Simulation summary

## SrSbS<sub>2</sub>F [P-1, #2]
r2SCAN+rVV10 results
n(Sb 5s) per atom summed over filled states: 1.8
occupied Sb 5s band centre relative to the VBM: -8.03 eV
n(Sb 5p) per atom summed over filled states: 2.3
occupied Sb 5p band centre relative to the VBM: -3.07 eV
n(S 3p) per atom summed over filled states: 4.8
occupied S 3p band centre relative to the VBM: -1.77 eV

## Y5Ni2Si [I4/mcm]
DFT (r2SCAN) results
n(Y 4d) per atom summed over filled states: 2.1
DOS-weighted average of E − E<sub>F</sub> over occupied Y 4d states: -1.68 eV
n(Ni 3d) per atom summed over filled states: 8.9
DOS-weighted average of E − E<sub>F</sub> over occupied Ni 3d states: -1.94 eV
n(Si 3p) per atom summed over filled states: 3.3
DOS-weighted average of E − E<sub>F</sub> over occupied Si 3p states: -2.13 eV

## Y<sub>2</sub>FeB<sub>10</sub> [Pbam, #55]
DFT (r2SCAN) results
n(Y 4d) per atom summed over filled states: 1.7
DOS-weighted average of E − E<sub>F</sub> over occupied Y 4d states: -4.11 eV
n(Fe 3d) per atom summed over filled states: 6.8
DOS-weighted average of E − E<sub>F</sub> over occupied Fe 3d states: -1.86 eV
n(B 2p) per atom summed over filled states: 2.5
DOS-weighted average of E − E<sub>F</sub> over occupied B 2p states: -5.00 eV

## YNi4Pd8 [I4/mmm]
DFT (r2SCAN) results
n(Y 4d) per atom summed over filled states: 1.8
DOS-weighted average of E − E<sub>F</sub> over occupied Y 4d states: -2.89 eV
n(Ni 3d) per atom summed over filled states: 8.7
DOS-weighted average of E − E<sub>F</sub> over occupied Ni 3d states: -2.13 eV
n(Pd 4d) per atom summed over filled states: 9.3
DOS-weighted average of E − E<sub>F</sub> over occupied Pd 4d states: -2.86 eV

## Li<sub>2</sub>Sr<sub>6</sub>Cr<sub>2</sub>ON<sub>8</sub> [P-1, #2]
DFT (r2SCAN) results
n(Cr 3d) per atom summed over filled states: 4.2
occupied Cr 3d band centre relative to the VBM: -3.19 eV
n(O 2p) per atom summed over filled states: 5.4
occupied O 2p band centre relative to the VBM: -1.98 eV
n(N 2p) per atom summed over filled states: 4.4
occupied N 2p band centre relative to the VBM: -1.91 eV

## Rb3KMo2O8 [P-3m1]
DFT (r2SCAN) results
n(O 2p) per atom summed over filled states: 4.9
occupied O 2p band centre relative to the VBM: -1.21 eV

## SnO [I4/m]
r2SCAN+rVV10 results
n(Sn 5s) per atom summed over filled states: 1.5
occupied Sn 5s band centre relative to the VBM: -4.98 eV
n(Sn 5p) per atom summed over filled states: 1.3
occupied Sn 5p band centre relative to the VBM: -3.48 eV
n(O 2p) per atom summed over filled states: 5.0
occupied O 2p band centre relative to the VBM: -4.36 eV

## Rb<sub>3</sub>AuBrCl [P2<sub>1</sub>/m, #11]
r2SCAN+rVV10 results
n(Cl 3p) per atom summed over filled states: 5.8
occupied Cl 3p band centre relative to the VBM: -1.95 eV

## Cs3EuP2S8 [P21]
r2SCAN+rVV10 results
n(Cs 5p) per atom summed over filled states: 6.0
DOS-weighted average of E − E<sub>F</sub> over occupied Cs 5p states: -7.58 eV
n(Eu 5d) per atom summed over filled states: 1.7
n(Eu 4f) per atom summed over filled states: 6.5
DOS-weighted average of E − E<sub>F</sub> over occupied Eu 4f states: -0.90 eV
n(P 3p) per atom summed over filled states: 2.8

## Sr<sub>3</sub>Pd<sub>6</sub>Sn<sub>2</sub> [Im-3m, #229]
DFT (r2SCAN) results
n(Pd 4d) per atom summed over filled states: 9.5
DOS-weighted average of E − E<sub>F</sub> over occupied Pd 4d states: -2.84 eV
n(Sn 5s) per atom summed over filled states: 1.5
DOS-weighted average of E − E<sub>F</sub> over occupied Sn 5s states: -7.80 eV
n(Sn 5p) per atom summed over filled states: 3.0
DOS-weighted average of E − E<sub>F</sub> over occupied Sn 5p states: -3.09 eV

## Zr<sub>9</sub>Co<sub>7</sub>In<sub>14</sub> [Fm-3m, #225]
DFT (r2SCAN) results
n(Zr 4d) per atom summed over filled states: 3.1
DOS-weighted average of E − E<sub>F</sub> over occupied Zr 4d states: -2.24 eV
n(Co 3d) per atom summed over filled states: 7.9
DOS-weighted average of E − E<sub>F</sub> over occupied Co 3d states: -1.96 eV
n(In 5s) per atom summed over filled states: 1.1
DOS-weighted average of E − E<sub>F</sub> over occupied In 5s states: -5.77 eV

## Pu<sub>2</sub>(CN<sub>2</sub>)<sub>3</sub> [C2/m, #12]
DFT (r2SCAN) results
n(N 2p) per atom summed over filled states: 3.8
occupied N 2p band centre relative to the VBM: -5.20 eV

## Po2Se3 [C2/m]
r2SCAN+rVV10 results
n(Po 6p) per atom summed over filled states: 3.3
n(Se 4p) per atom summed over filled states: 4.4
DOS-weighted average of E − E<sub>F</sub> over occupied Se 4p states: -3.21 eV

## CrFe<sub>2</sub>PtN [P4/mmm, #123]
DFT (r2SCAN) results
n(N 2p) per atom summed over filled states: 4.3
DOS-weighted average of E − E<sub>F</sub> over occupied N 2p states: -6.39 eV

## CsUCl<sub>4</sub> [C2/c, #15]
r2SCAN+U results
n(Cs 5p) per atom summed over filled states: 6.0
occupied Cs 5p band centre relative to the VBM: -8.25 eV
n(U 6d) per atom summed over filled states: 1.9
n(U 5f) per atom summed over filled states: 3.0
occupied U 5f band centre relative to the VBM: -0.59 eV
n(Cl 3p) per atom summed over filled states: 5.4

## GaPO<sub>4</sub>·H<sub>2</sub>O [C2/c, #15]
DFT (r2SCAN) results
n(Ga 4s) per atom summed over filled states: 0.5
occupied Ga 4s band centre relative to the VBM: -7.56 eV
n(Ga 4p) per atom summed over filled states: 0.8
occupied Ga 4p band centre relative to the VBM: -5.19 eV
n(H 1s) per atom summed over filled states: 0.4
occupied H 1s band centre relative to the VBM: -7.59 eV

## CaLaIrCu [Amm2]
DFT (r2SCAN) results
n(La 5d) per atom summed over filled states: 2.3
DOS-weighted average of E − E<sub>F</sub> over occupied La 5d states: -2.46 eV
n(La 4f) per atom summed over filled states: 0.2
DOS-weighted average of E − E<sub>F</sub> over occupied La 4f states: -1.82 eV
n(Ir 5d) per atom summed over filled states: 8.3
DOS-weighted average of E − E<sub>F</sub> over occupied Ir 5d states: -2.30 eV

## Cu2CoBr5 [Cm]
r2SCAN+U+rVV10 results
n(Cu 3d) per atom summed over filled states: 9.6
DOS-weighted average of E − E<sub>F</sub> over occupied Cu 3d states: -1.79 eV
n(Co 3d) per atom summed over filled states: 7.3
DOS-weighted average of E − E<sub>F</sub> over occupied Co 3d states: -4.25 eV
n(Br 4p) per atom summed over filled states: 5.5
DOS-weighted average of E − E<sub>F</sub> over occupied Br 4p states: -2.99 eV

## PaUAs<sub>4</sub> [P4mm, #99]
DFT (r2SCAN) results
n(As 4s) per atom summed over filled states: 1.5
DOS-weighted average of E − E<sub>F</sub> over occupied As 4s states: -10.58 eV
n(As 4p) per atom summed over filled states: 3.3
DOS-weighted average of E − E<sub>F</sub> over occupied As 4p states: -2.78 eV

## Ba3Ag4Bi4 [Immm]
r2SCAN+rVV10 results
n(Bi 6p) per atom summed over filled states: 4.3
DOS-weighted average of E − E<sub>F</sub> over occupied Bi 6p states: -2.28 eV

## C28H22N2Nd2O18 [P-1]
r2SCAN+rVV10 results
n(N 2p) per atom summed over filled states: 3.3
occupied N 2p band centre relative to the VBM: -6.87 eV
n(H 1s) per atom summed over filled states: 0.6
occupied H 1s band centre relative to the VBM: -6.22 eV
n(Nd 5d) per atom summed over filled states: 1.1
occupied Nd 5d band centre relative to the VBM: -4.17 eV

## La<sub>2</sub>Mg<sub>16</sub>Zn [R3m, #160]
DFT (r2SCAN) results
n(La 5d) per atom summed over filled states: 3.1
DOS-weighted average of E − E<sub>F</sub> over occupied La 5d states: -1.19 eV
n(La 4f) per atom summed over filled states: 0.1
DOS-weighted average of E − E<sub>F</sub> over occupied La 4f states: -0.81 eV
n(Zn 3d) per atom summed over filled states: 10
DOS-weighted average of E − E<sub>F</sub> over occupied Zn 3d states: -7.09 eV

## NbOI3 [C2]
r2SCAN+rVV10 results
n(Nb 4d) per atom summed over filled states: 3.2
occupied Nb 4d band centre relative to the VBM: -3.45 eV
n(O 2p) per atom summed over filled states: 4.7
occupied O 2p band centre relative to the VBM: -4.22 eV
n(I 5p) per atom summed over filled states: 5.1
occupied I 5p band centre relative to the VBM: -1.96 eV

## RbZn<sub>3</sub>(CO<sub>3</sub>)<sub>4</sub> [R32, #155]
DFT (r2SCAN) results
n(O 2p) per atom summed over filled states: 4.8
DOS-weighted average of E − E<sub>F</sub> over occupied O 2p states: -3.51 eV